DD-r2SCAN predicts that a Bi dopant on an Al site in α-Al2O3 (total magnetic moment 0 μB for q = +2 and 1 μB for q = +1) (remark: such values missed their lab check) has a vertical PL energy, conduction band electron captured by the defect at q = +2 of 4.87 eV, a vertical photoionization energy for electron emission from charge state +1 of 8.09 eV, an E_em for hole capture at q = +1 (vertical, if radiative) of 2.06 eV and a vertical photoionization energy for hole emission from charge state +2 of 5.28 eV. HISS predicts that a B dopant on a Ga site paired with a Li dopant on a Ga site in wurtzite GaN (P63mc, hexagonal) (spin state with total moment 1 μB for defect charge +1 and 0 μB for defect charge 0, metastable form of the defect at charge +1) (remark: the same atoms are lower as another defect; such values missed their lab check) has a vertical PL energy, conduction band electron captured by the defect at q = +1 of 2.45 eV and a vertical photoionization energy for hole emission from charge state +1 of 1.61 eV. DD-r2SCAN gives an oxygen divacancy in HfZrO4 (hafnium zirconium oxide) (Pc, monoclinic) (O site with Hf×2, Zr×1 at ⟨d⟩ = 2.11 Å plus O site with Hf×2, Zr×2 at ⟨d⟩ = 2.19 Å, spin moment 0 μB at q = +2, 1 μB at q = +1) (remark: a lower electronic state was found; the host also self-traps holes; such values missed their lab check) an E_em for hole capture at q = +1 (vertical, if radiative) of 2.96 eV and a vertical photoionization energy for hole emission from charge state +2 of 5.42 eV. r2SCAN meta-GGA gives N on the B site in h-BN (total magnetic moment 0 μB for q = +2 and 1 μB for q = +1) (remark: one charge would lose its carrier to a band; such energies were too low in their lab check) a vertical PL energy, conduction band electron captured by the defect at q = +2 of 4.47 eV and a vertical photoionization energy for hole emission from charge state +2 of 0.31 eV. r2SCAN meta-GGA gives an Al self-interstitial in w-AlN (total magnetic moment 1 μB for q = +2 and 0 μB for q = +1) (remark: one charge is never the lowest (negative U); such energies were too low in their lab check) a vertical PL energy, conduction band electron captured by the defect at q = +2 of 0.66 eV, a vertical photoionization energy for electron emission from charge state +1 of 3.14 eV, an E_em for hole capture at q = +1 (vertical, if radiative) of 1.77 eV and a vertical photoionization energy for hole emission from charge state +2 of 4.24 eV. HSE06 hybrid DFT predicts that Si on Ga's site next to a vacancy of In in InGaZnO4 (P2/m) (with its cations ordered, on the In site with 6 O neighbours at a mean 2.19 Å, net spin 2 μB at charge 0 and 1 μB at charge -1) (remark: one charge is never the lowest (negative U); the same atoms are lower as another defect; such energies were too low in their lab check) has a vertical PL energy, conduction band electron captured by the defect at q = 0 of 0.81 eV and a vertical photoionization energy for hole emission from charge state 0 of 2.21 eV. r2SCAN meta-GGA gives a Mn dopant on a Si site in 3C-SiC (F-43m, cubic) (total magnetic moment 2 μB for q = +1 and 3 μB for q = 0) (remark: such energies were too low in their lab check) a vertical PL energy, conduction band electron captured by the defect at q = +1 of 0.29 eV, a vertical photoionization energy for electron emission from charge state 0 of 0.98 eV, an E_em for hole capture at q = 0 (vertical, if radiative) of 0.74 eV and a vertical photoionization energy for hole emission from charge state +1 of 1.44 eV. DD-r2SCAN gives N on O's site in Cu2O (Pn-3m) (net spin 1 μB at charge 0 and 0 μB at charge -1) (remark: such values missed their lab check) a vertical PL energy, conduction band electron captured by the defect at q = 0 of 1.33 eV, a vertical photoionization energy for electron emission from charge state -1 of 1.48 eV, an E_em for hole capture at q = -1 (vertical, if radiative) of 0.66 eV and a vertical photoionization energy for hole emission from charge state 0 of 0.81 eV. HSE06 hybrid DFT gives a N dopant on an O site paired with the O vacancy in monoclinic HfO2 (P21/c, monoclinic) (O sites with 3 Hf ligands, mean bond length 2.08 Å, and 3 Hf ligands, mean bond length 2.08 Å, net spin moment 0 μB when the charge is +3 and 1 μB when it is +2, metastable geometry at charge +2) (remark: one charge is never the lowest (negative U); such energies were too low in their lab check) a vertical PL energy, conduction band electron captured by the defect at q = +3 of 0.80 eV and a vertical photoionization energy for electron emission from charge state +2 of 3.22 eV. r2SCAN meta-GGA predicts that a C dopant on an O site paired with an interstitial Li atom in α-quartz SiO2 (P3221, trigonal) (spin state with total moment 2 μB for defect charge +1 and 1 μB for defect charge 0, metastable form of the defect at charge 0) (remark: the pair isn't bound at some charges; such energies were too low in their lab check) has a vertical PL energy, conduction band electron captured by the defect at q = +1 of 2.71 eV, a vertical photoionization energy for electron emission from charge state 0 of 5.29 eV, an E_em for hole capture at q = 0 (vertical, if radiative) of 1.32 eV and a vertical photoionization energy for hole emission from charge state +1 of 3.90 eV. r2SCAN meta-GGA gives a Sb dopant on a Ga site in beta-Ga2O3 (Ga site with 6 O ligands, mean bond length 2.00 Å, net spin moment 1 μB when the charge is +1 and 0 μB when it is 0) (remark: one charge is never the lowest (negative U); the host also self-traps holes; such energies were too low in their lab check) an E_em for hole capture at q = 0 (vertical, if radiative) of 1.42 eV. HSE06 hybrid DFT predicts that a Ti substitutional in cubic C (Fd-3m, cubic) (total magnetic moment 0 μB for q = 0 and 1 μB for q = -1) (remark: such energies were too low in their lab check) has a vertical PL energy, conduction band electron captured by the defect at q = 0 of 0.37 eV, a vertical photoionization energy for electron emission from charge state -1 of 1.24 eV, an E_em for hole capture at q = -1 (vertical, if radiative) of 4.05 eV and a vertical photoionization energy for hole emission from charge state 0 of 4.92 eV. DD-r2SCAN gives a Ni dopant on a Ga site in 3C-GaP (total magnetic moment 2 μB for q = -1 and 1 μB for q = -2) (remark: such values missed their lab check) a vertical PL energy, conduction band electron captured by the defect at q = -1 of 0.48 eV, a vertical photoionization energy for electron emission from charge state -2 of 0.82 eV, an E_em for hole capture at q = -2 (vertical, if radiative) of 1.53 eV and a vertical photoionization energy for hole emission from charge state -1 of 1.88 eV. HSE06 hybrid DFT predicts that an In substitutional paired with an interstitial Ni atom in Si-I (spin state with total moment 1 μB for defect charge 0 and 0 μB for defect charge -1, metastable form of the defect at charge 0) (remark: such energies were too low in their lab check) has a vertical PL energy, conduction band electron captured by the defect at q = 0 of 0.78 eV, a vertical photoionization energy for electron emission from charge state -1 of 0.96 eV, an E_em for hole capture at q = -1 (vertical, if radiative) of 0.18 eV and a vertical photoionization energy for hole emission from charge state 0 of 0.36 eV. HSE06 hybrid DFT gives a Sr dopant on a Zr site in monoclinic ZrO2 (P21/c, monoclinic) (spin state with total moment 2 μB for defect charge +2 and 1 μB for defect charge +1, metastable form of the defect at charge +1) (remark: the same atoms are lower as another defect; such energies were too low in their lab check) a vertical PL energy, conduction band electron captured by the defect at q = +2 of 3.49 eV. DD-r2SCAN gives a Ge dopant on a Cd site in sphalerite-type CdTe (total magnetic moment 1 μB for q = +1 and 0 μB for q = 0) (remark: such values missed their lab check) a vertical PL energy, conduction band electron captured by the defect at q = +1 of 0.64 eV, a vertical photoionization energy for electron emission from charge state 0 of 1.23 eV, an E_em for hole capture at q = 0 (vertical, if radiative) of 0.57 eV and a vertical photoionization energy for hole emission from charge state +1 of 1.16 eV. HSE06 hybrid DFT gives a N dopant on an O site paired with the In vacancy in bixbyite In2O3 (Ia-3, cubic) (In site with 6 O ligands, mean bond length 2.19 Å, net spin moment 1 μB when the charge is +3 and 0 μB when it is +2) (remark: it has rearranged away from the named sites; one charge is never the lowest (negative U); the same atoms are lower as another defect; such energies were too low in their lab check) a vertical PL energy, conduction band electron captured by the defect at q = +3 of 1.26 eV. r2SCAN meta-GGA predicts that a Fe dopant on a Mg site in rock-salt MgO (total magnetic moment 4 μB for q = +2 and 5 μB for q = +1) (remark: such energies were too low in their lab check) has a vertical PL energy, conduction band electron captured by the defect at q = +2 of 4.26 eV and a vertical photoionization energy for hole emission from charge state +2 of 1.43 eV. r2SCAN meta-GGA gives a Ni dopant on a La site in A-La2O3 (total magnetic moment 3 μB for q = 0 and 2 μB for q = -1) (remark: such energies were too low in their lab check) a vertical PL energy, conduction band electron captured by the defect at q = 0 of 1.69 eV and a vertical photoionization energy for electron emission from charge state -1 of 3.89 eV. HSE06 hybrid DFT predicts that N on O's site in alpha-quartz GeO2 (P3121) (net spin 1 μB at charge +2 and 2 μB at charge +1, in a metastable form at charge +1) (remark: it has rearranged away from the named sites; the same atoms are lower as another defect; a lower electronic state was found; such energies were too low in their lab check) has a vertical PL energy, conduction band electron captured by the defect at q = +2 of 0.96 eV, a vertical photoionization energy for electron emission from charge state +1 of 4.72 eV, an E_em for hole capture at q = +1 (vertical, if radiative) of 0.87 eV and a vertical photoionization energy for hole emission from charge state +2 of 4.63 eV. HSE06 hybrid DFT gives a Co dopant on a Ti site in anatase (TiO2) (total magnetic moment 4 μB for q = -1 and 3 μB for q = -2) (remark: the host also self-traps holes; such energies were too low in their lab check) an E_em for hole capture at q = -2 (vertical, if radiative) of 1.44 eV and a vertical photoionization energy for hole emission from charge state -1 of 3.18 eV. DD-r2SCAN predicts that the Ca vacancy in cubic CaF2 (total magnetic moment 1 μB for q = +1 and 0 μB for q = 0) (remark: such values missed their lab check) has a vertical PL energy, conduction band electron captured by the defect at q = +1 of 5.59 eV, a vertical photoionization energy for electron emission from charge state 0 of 12.17 eV, an E_em for hole capture at q = 0 (vertical, if radiative) of 0.59 eV and a vertical photoionization energy for hole emission from charge state +1 of 7.18 eV. HISS predicts that the Zn vacancy in zinc-blende ZnSe (total magnetic moment 1 μB for q = -1 and 0 μB for q = -2) (remark: such values missed their lab check) has a vertical PL energy, conduction band electron captured by the defect at q = -1 of 1.52 eV and a vertical photoionization energy for hole emission from charge state -1 of 1.34 eV. HISS gives a Mg dopant on a Si site paired with a Ti dopant on a Si site in beta-Si3N4 (P63/m, hexagonal) (total magnetic moment 1 μB for q = +1 and 0 μB for q = 0) (remark: such values missed their lab check) a vertical PL energy, conduction band electron captured by the defect at q = +1 of 4.99 eV and a vertical photoionization energy for hole emission from charge state +1 of 1.64 eV.